Computed values

compound  symmetry  theory  cell volume per atom [A^3/atom]
Pt$_{5}$Pd  Cmmm, No. 65  DFT (r2SCAN)  15
Pd$_{3}$As  I$\bar{4}$, No. 82  hybrid DFT (HSE06)  15
Be$_{3}$Hg$_{4}$Cu$_{9}$Ge$_{4}$Te$_{20}$  I$\bar{4}$, No. 82  DFT (r2SCAN)  28
TaIrO$_{4}$  C2/c, No. 15  hybrid DFT (HSE06)  11
double perovskite TaAlSr$_{2}$O$_{6}$  Fm$\bar{3}$m, No. 225  hybrid DFT (HSE06)  12
monazite-type NdAsO$_{4}$  -  PBE0  13
Cs$_{2}$Se$_{2}$  Pbam, No. 55  r2SCAN+rVV10  37
Zn$_{2}$Ni$_{9}$SbN$_{3}$  P4/mmm, No. 123  DFT (r2SCAN)  11